First-principles data

* HfF4 + BCl3 → HfClF3 + BCl2F (gas-phase ligand exchange): ωB97X-D3(BJ) Hf-Cl distance (new bond in the first product) 2.34 Å, Hf-Cl Mayer bond order (new bond in the first product) 1.08, Hirshfeld charge on the Hf in the first product 0.96 e, B-F distance (new bond in the second product) 1.32 Å, B-F Mayer bond order (new bond in the second product) 1.27, Hirshfeld charge on the B in the second product 0.25 e